Computed values

* amorphous-phase HfSiO4, reaction Hf-O + NH3 → Hf-NH2 + H-O of one molecule with one Hf-O bond, for one 1.93 Å Hf–O bond chosen for its low-energy transition state, attacked Hf coordinated by 6 O, leaving O by 2 Hf, Hf–O–Hf angle 144°: PBE0-D3(BJ) on r2SCAN+rVV10 geometries (remark: a learned potential made the glass) theoretical Γ-point band gap of the cell before the molecule is introduced 6.71 eV, theoretical Γ-point band gap of the supercell in the pre-reaction complex 6.59 eV
* amorphous Hf2Si2O5N2, reaction Hf-O + HF → Hf-F + H-O of one molecule with one Hf-O bond, at one 1.89 Å bond picked as typical, with the attacked Hf bonded to 3 O and 2 N, and the leaving O to 1 Si and 1 Hf at an angle of 157° to the bond: PBE0-D3(BJ) on r2SCAN+rVV10 geometries (remark: a learned potential made the glass; the attacked bond doesn't fully break) theoretical transition-state band gap at Γ 5.02 eV, theoretical HOMO–LUMO gap of the product cell at Γ 4.97 eV
* amorphous SiBCN with 8% H (modelled as Si28B24N54C8H10), reaction B-C + H2O → B-OH + H-C of one molecule with one B-C bond, at one 1.61 Å bond picked as typical, with the attacked B bonded to 2 N and 1 C, and the leaving C to 1 B and 3 Si at angles of 102°, 110° and 132° to the bond: PBE0-D3(BJ) on r2SCAN+rVV10 geometries (remark: the glass is a bond-switching model; this glass's gap and easiest reactions may be those of defects) theoretical Γ-point band gap of the cell before the molecule is introduced 4.30 eV, theoretical Γ-point band gap of the supercell in the pre-reaction complex 4.30 eV, theoretical HOMO–LUMO gap of the product cell at Γ 4.31 eV
* carbon-doped oxide (SiCOH) with one CH3 per Si (amorphous Si22C22O33H66 model), reaction Si-O + H2 → Si-H + H-O of one molecule with one Si-O bond, attack on Si bonded to 2 O and 2 C, cleaving one typical 1.64 Å bond to O that bridges 2 Si at 149°: PBE0-D3(BJ) on r2SCAN+rVV10 geometries (remark: the glass is a bond-switching model) theoretical Γ-point band gap of the cell before the molecule is introduced 7.66 eV, theoretical Γ-point band gap of the supercell in the pre-reaction complex 7.73 eV, theoretical transition-state band gap at Γ 7.12 eV, theoretical HOMO–LUMO gap of the product cell at Γ 7.76 eV
* amorphous SiO2 containing one OH for every six silicon atoms (simulated as Si36O75H6), reaction Si-OH + H2 → Si-H + H2O of one molecule with one Si-OH bond, single typical site, bond length 1.61 Å, target Si coordination: 4 O, leaving O coordination: 1 H and 1 Si, angle to the bond at O: 127°: r2SCAN+rVV10 (remark: the glass is a bond-switching model) theoretical Γ-point band gap of the cell before the molecule is introduced 6.13 eV, theoretical Γ-point band gap of the supercell in the pre-reaction complex 6.18 eV, theoretical transition-state band gap at Γ 4.84 eV, theoretical HOMO–LUMO gap of the product cell at Γ 6.17 eV
* amorphous-phase InGaZnO4, reaction Zn-O + H2O → Zn-OH + H-O of one molecule with one Zn-O bond, at one 2.06 Å bond picked as typical, with the attacked Zn bonded to 5 O, and the leaving O to 1 Ga, 1 Zn and 2 In at angles of 95°, 104° and 125° to the bond: PBE0-D3(BJ) on r2SCAN+rVV10 geometries (remark: a learned potential made the glass; the molecule falls apart with no barrier) theoretical HOMO–LUMO gap of the product cell at Γ 3.12 eV
* amorphous SiOCN with 11% H (modelled as Si40O40N18C10H14), reaction Si-C + H2O → Si-OH + H-C of one molecule with one Si-C bond, at one 1.98 Å bond picked for a low transition state and for a low product, with the attacked Si bonded to 2 O, 1 N and 1 C, and the leaving C to 2 H and 2 Si at angles of 97°, 109° and 140° to the bond: r2SCAN+rVV10 (remark: the glass is a bond-switching model) theoretical Γ-point band gap of the cell before the molecule is introduced 4.68 eV, theoretical Γ-point band gap of the supercell in the pre-reaction complex 4.72 eV, theoretical transition-state band gap at Γ 4.31 eV, theoretical HOMO–LUMO gap of the product cell at Γ 4.77 eV
* amorphous Si30B8O72 (borosilicate glass, 4 B : 15 Si), reaction B-O + H2O → B-OH + H-O of one molecule with one B-O bond, at a representative 1.37 Å B–O bond, attacked B coordinated by 3 O, leaving O by 1 B and 1 Si, B–O–Si angle 130°: PBE0-D3(BJ) on r2SCAN+rVV10 geometries (remark: the glass is a bond-switching model) theoretical Γ-point band gap of the cell before the molecule is introduced 8.25 eV, theoretical Γ-point band gap of the supercell in the pre-reaction complex 7.99 eV, theoretical transition-state band gap at Γ 8.28 eV, theoretical HOMO–LUMO gap of the product cell at Γ 8.16 eV
* hydrogenated amorphous SiCN with 39 atomic percent hydrogen (simulated as Si36N22C28H54), reaction Si-N + NH3 → Si-NH2 + H-N of one molecule with one Si-N bond, at one 1.72 Å bond taken as typical, where the attacked silicon bonds to 3 N and 1 C and the departing nitrogen to 1 H and 2 Si, making angles of 118° and 128° with the bond: r2SCAN+rVV10 (remark: the glass is a bond-switching model) theoretical Γ-point band gap of the cell before the molecule is introduced 4.08 eV, theoretical Γ-point band gap of the supercell in the pre-reaction complex 4.02 eV, theoretical HOMO–LUMO gap of the product cell at Γ 4.21 eV
* amorphous-phase HfO2, reaction Hf-O + NH3 → Hf-NH2 + H-O of one molecule with one Hf-O bond, for one 2.2 Å bond chosen as representative, with 6 O around the Hf under attack and 4 Hf around the leaving O, at 99°, 102° and 105° to the bond: r2SCAN+rVV10 (remark: a learned potential made the glass) theoretical Γ-point band gap of the cell before the molecule is introduced 4.54 eV, theoretical Γ-point band gap of the supercell in the pre-reaction complex 4.53 eV
* amorphous-phase AlN, reaction Al-N + HBr → Al-Br + H-N of one molecule with one Al-N bond, at one 2.06 Å bond picked as typical, with the attacked Al bonded to 4 N, and the leaving N to 5 Al at angles of 90°, 96°, 110° and 154° to the bond: PBE0-D3(BJ) on r2SCAN+rVV10 geometries (remark: a learned potential made the glass) theoretical Γ-point band gap of the cell before the molecule is introduced 4.14 eV
* organosilicate glass (SiCOH) with one methyl group to three Si (modelled as Si30C10O55H30), reaction Si-CH3 + H2 → Si-H + CH4 of one molecule with one Si-CH3 bond, at one 1.83 Å bond picked as typical, with the attacked Si bonded to 3 O and 1 C, and the leaving C to 3 H and 1 Si at angles of 110°, 111° and 112° to the bond: PBE0-D3(BJ) on r2SCAN+rVV10 geometries (remark: the glass is a bond-switching model) theoretical Γ-point band gap of the cell before the molecule is introduced 8.00 eV, theoretical Γ-point band gap of the supercell in the pre-reaction complex 8.06 eV, theoretical transition-state band gap at Γ 6.57 eV, theoretical HOMO–LUMO gap of the product cell at Γ 8.05 eV
* amorphous-phase La2Si2O7, reaction La-O + H2O → La-OH + H-O of one molecule with one La-O bond, one site picked for a low TS, d(La–O) = 2.75 Å, CN(attacked La) = 8 O, CN(leaving O) = 1 Si + 2 La, angles to the bond at O = 92°, 98°: PBE0-D3(BJ) on r2SCAN+rVV10 geometries (remark: a learned potential made the glass; the attacked bond doesn't fully break; the product is barely a minimum) theoretical transition-state band gap at Γ 6.71 eV, theoretical HOMO–LUMO gap of the product cell at Γ 6.69 eV
* amorphous-phase SiO2, reaction Si-O + HF → Si-F + H-O of one molecule with one Si-O bond, one site picked for a low-lying product, d(Si–O) = 1.65 Å, ∠Si–O–Si = 157°, attacked Si bound to 4 O, leaving O to 2 Si: PBE0-D3(BJ) on r2SCAN+rVV10 geometries (remark: a learned potential made the glass) theoretical Γ-point band gap of the cell before the molecule is introduced 8.25 eV, theoretical Γ-point band gap of the supercell in the pre-reaction complex 8.23 eV, theoretical transition-state band gap at Γ 8.27 eV, theoretical HOMO–LUMO gap of the product cell at Γ 8.29 eV
* hydrogenated amorphous silicon carbide (SiC:H) with 42% H (modelled as Si40C44H60), reaction Si-C + H2 → Si-H + H-C of one molecule with one Si-C bond, at one 1.94 Å bond picked for a low transition state, with the attacked Si bonded to 3 C and 1 Si, and the leaving C to 1 H and 3 Si at angles of 105°, 111° and 112° to the bond: PBE0-D3(BJ) on r2SCAN+rVV10 geometries (remark: the glass is a bond-switching model) theoretical Γ-point band gap of the cell before the molecule is introduced 4.57 eV, theoretical Γ-point band gap of the supercell in the pre-reaction complex 4.55 eV, theoretical transition-state band gap at Γ 4.09 eV, theoretical HOMO–LUMO gap of the product cell at Γ 4.63 eV
* amorphous-phase HfAl2O5, reaction Al-O + HF → Al-F + H-O of one molecule with one Al-O bond, local geometry of one bond selected for a low transition state: length 1.85 Å, Al–O–Al angles involving it 95° and 125°, 5 O nearest neighbours at the attacked Al, 3 Al at the leaving O: PBE0-D3(BJ) on r2SCAN+rVV10 geometries (remark: a learned potential made the glass) theoretical Γ-point band gap of the cell before the molecule is introduced 6.43 eV
* non-crystalline SiOₓ of composition x = 1.75 (Si40O70 cell), reaction Si-O + H2O → Si-OH + H-O of one molecule with one Si-O bond, for one 1.63 Å Si–O bond chosen for its low-energy transition state, attacked Si coordinated by 4 O, leaving O by 2 Si, Si–O–Si angle 137°: PBE0-D3(BJ) on r2SCAN+rVV10 geometries (remark: the glass is a bond-switching model) theoretical Γ-point band gap of the cell before the molecule is introduced 6.54 eV, theoretical Γ-point band gap of the supercell in the pre-reaction complex 6.52 eV, theoretical transition-state band gap at Γ 6.60 eV, theoretical HOMO–LUMO gap of the product cell at Γ 6.62 eV
* phosphosilicate glass (PSG) with P:Si = 1:8 (Si32P4O74 model), reaction P=O + H2O → P(OH)-OH of one molecule with one P=O bond, at one 1.46 Å bond picked as typical, with the attacked P bonded to 4 O, and the double bond's O to 1 P: PBE0-D3(BJ) on r2SCAN+rVV10 geometries (remark: the glass is a bond-switching model) theoretical Γ-point band gap of the cell before the molecule is introduced 7.32 eV, theoretical Γ-point band gap of the supercell in the pre-reaction complex 7.25 eV, theoretical transition-state band gap at Γ 7.14 eV, theoretical HOMO–LUMO gap of the product cell at Γ 7.35 eV
* hybrid organosilica glass (SiCOH) with CH2 substituted for one in four bridging oxygens (simulation cell Si32C16O48H32), reaction Si-O + HF → Si-F + H-O of one molecule with one Si-O bond, one site picked for a low-lying product, d(Si–O) = 1.62 Å, ∠Si–O–Si = 162°, attacked Si bound to 4 O, leaving O to 2 Si: PBE0-D3(BJ) on r2SCAN+rVV10 geometries (remark: the glass is a bond-switching model) theoretical Γ-point band gap of the cell before the molecule is introduced 7.01 eV, theoretical Γ-point band gap of the supercell in the pre-reaction complex 7.00 eV, theoretical transition-state band gap at Γ 7.02 eV, theoretical HOMO–LUMO gap of the product cell at Γ 7.03 eV
* FSG dielectric (SiOF) with [F] = 7 at.% (Si36F8O68), reaction Si-O + HF → Si-F + H-O of one molecule with one Si-O bond, one site picked for a low-lying product, d(Si–O) = 1.63 Å, ∠Si–O–Si = 123°, attacked Si bound to 4 O, leaving O to 2 Si: PBE0-D3(BJ) on r2SCAN+rVV10 geometries (remark: the glass is a bond-switching model) theoretical Γ-point band gap of the cell before the molecule is introduced 8.41 eV, theoretical Γ-point band gap of the supercell in the pre-reaction complex 8.37 eV, theoretical transition-state band gap at Γ 8.38 eV, theoretical HOMO–LUMO gap of the product cell at Γ 8.36 eV
* silicon-rich hydrogenated amorphous silicon nitride (SiN:H) with 13% H (modelled as Si52N56H16), reaction Si-N + NH3 → Si-NH2 + H-N of one molecule with one Si-N bond, at one 1.71 Å bond picked as typical, with the attacked Si bonded to 1 H and 3 N, and the leaving N to 3 Si at angles of 115° and 118° to the bond: PBE0-D3(BJ) on r2SCAN+rVV10 geometries (remark: the glass is a bond-switching model; the attacked bond doesn't fully break) theoretical transition-state band gap at Γ 4.01 eV, theoretical HOMO–LUMO gap of the product cell at Γ 4.10 eV
* amorphous-phase ZrO2, reaction Zr-O + NH3 → Zr-NH2 + H-O of one molecule with one Zr-O bond, scission of a representative 2.02 Å bond, with 7 O around the attacked zirconium and 3 Zr around the leaving oxygen, whose other bonds lie 107° and 145° from it: PBE0-D3(BJ) on r2SCAN+rVV10 geometries (remark: a learned potential made the glass) theoretical Γ-point band gap of the cell before the molecule is introduced 5.95 eV, theoretical Γ-point band gap of the supercell in the pre-reaction complex 5.86 eV
* porous organosilicate glass (SiCOH) with two methyl groups to three Si (modelled as Si27C18O45H54), reaction Si-CH3 + HF → Si-F + CH4 of one molecule with one Si-CH3 bond, at one 1.83 Å bond picked as typical, with the attacked Si bonded to 3 O and 1 C, and the leaving C to 3 H and 1 Si at angles of 110°, 110° and 112° to the bond: r2SCAN+rVV10 (remark: the glass is a bond-switching model) theoretical Γ-point band gap of the cell before the molecule is introduced 6.33 eV, theoretical Γ-point band gap of the supercell in the pre-reaction complex 6.36 eV, theoretical transition-state band gap at Γ 6.29 eV, theoretical HOMO–LUMO gap of the product cell at Γ 6.35 eV
* amorphous H12Si108 (a-Si:H, 10 at.% H), reaction Si-H + H2 → Si-H + H2 of one molecule with one Si-H bond, at one 1.49 Å bond picked as typical, with the attacked Si bonded to 1 H and 3 Si, and the leaving H to 1 Si: PBE0-D3(BJ) on r2SCAN+rVV10 geometries (remark: a learned potential made the glass) theoretical Γ-point band gap of the cell before the molecule is introduced 2.33 eV, theoretical Γ-point band gap of the supercell in the pre-reaction complex 2.35 eV, theoretical transition-state band gap at Γ 2.28 eV, theoretical HOMO–LUMO gap of the product cell at Γ 2.33 eV
* amorphous LaAlO3, reaction La-O + HF → La-F + H-O of one molecule with one La-O bond, at one 2.59 Å bond picked as typical, with the attacked La bonded to 7 O, and the leaving O to 1 Al and 3 La at angles of 92°, 99° and 102° to the bond: PBE0-D3(BJ) on r2SCAN+rVV10 geometries (remark: a learned potential made the glass; the molecule falls apart with no barrier) theoretical HOMO–LUMO gap of the product cell at Γ 6.07 eV
* B/P co-doped amorphous silica (3 B and 2 P per 14 Si, Si28B6P4O75 supercell), reaction P=O + NH3 → P(NH2)-OH of one molecule with one P=O bond, at one 1.46 Å bond picked for a low product, with the attacked P bonded to 4 O, and the double bond's O to 1 P: PBE0-D3(BJ) on r2SCAN+rVV10 geometries (remark: the glass is a bond-switching model) theoretical Γ-point band gap of the cell before the molecule is introduced 7.78 eV, theoretical Γ-point band gap of the supercell in the pre-reaction complex 7.60 eV, theoretical transition-state band gap at Γ 7.11 eV, theoretical HOMO–LUMO gap of the product cell at Γ 7.56 eV
* amorphous Zr2Al2O7, reaction Al-O + NH3 → Al-NH2 + H-O of one molecule with one Al-O bond, at one 1.96 Å bond picked as typical, with the attacked Al bonded to 5 O, and the leaving O to 1 Al and 2 Zr at angles of 102° and 139° to the bond: r2SCAN+rVV10 (remark: a learned potential made the glass; the attacked bond doesn't fully break) theoretical transition-state band gap at Γ 3.52 eV, theoretical HOMO–LUMO gap of the product cell at Γ 3.27 eV
* amorphous Y2Si2O7, reaction Y-O + H2O → Y-OH + H-O of one molecule with one Y-O bond, at one 2.31 Å bond picked as typical, with the attacked Y bonded to 7 O, and the leaving O to 1 Si and 2 Y at angles of 87° and 127° to the bond: r2SCAN+rVV10 (remark: a learned potential made the glass) theoretical Γ-point band gap of the cell before the molecule is introduced 4.62 eV, theoretical Γ-point band gap of the supercell in the pre-reaction complex 4.69 eV
* hydrogenated amorphous silicon nitride (SiN:H) with 20% H (modelled as Si44N62H26), reaction Si-N + CH3OH → Si-OCH3 + H-N of one molecule with one Si-N bond, at one 1.74 Å bond picked as typical, with the attacked Si bonded to 1 H and 3 N, and the leaving N to 3 Si at angles of 111° and 126° to the bond: PBE0-D3(BJ) on r2SCAN+rVV10 geometries (remark: the glass is a bond-switching model) theoretical Γ-point band gap of the cell before the molecule is introduced 5.71 eV, theoretical Γ-point band gap of the supercell in the pre-reaction complex 5.78 eV
* amorphous-phase Si4O5N2, reaction Si-O + HF → Si-F + H-O of one molecule with one Si-O bond, single typical site: bond length 1.62 Å, Si under attack with 4 O neighbors, departing O with 2 Si neighbors and a bond angle of 131°: PBE0-D3(BJ) on r2SCAN+rVV10 geometries (remark: a learned potential made the glass) theoretical Γ-point band gap of the cell before the molecule is introduced 6.73 eV, theoretical Γ-point band gap of the supercell in the pre-reaction complex 6.71 eV, theoretical transition-state band gap at Γ 6.72 eV, theoretical HOMO–LUMO gap of the product cell at Γ 6.74 eV
* amorphous As2Se3, reaction As-As + H2O → As-OH + H-As of one molecule with one As-As bond, at one 2.57 Å bond picked as typical, with the attacked As bonded to 2 Se and 1 As, and the leaving As to 2 Se and 1 As at angles of 96° and 97° to the bond: r2SCAN+rVV10 (remark: a learned potential made the glass; the highest of 2 saddles; a higher saddle may lie on the way) theoretical transition-state band gap at Γ 1.35 eV
* amorphous-phase Si3N4, reaction Si-N + HCl → Si-Cl + H-N of one molecule with one Si-N bond, local geometry of one bond selected for a low transition state: length 1.74 Å, Si–N–Si angles involving it 91° and 124°, 4 N nearest neighbours at the attacked Si, 3 Si at the leaving N: PBE0-D3(BJ) on r2SCAN+rVV10 geometries (remark: a learned potential made the glass) theoretical Γ-point band gap of the cell before the molecule is introduced 5.20 eV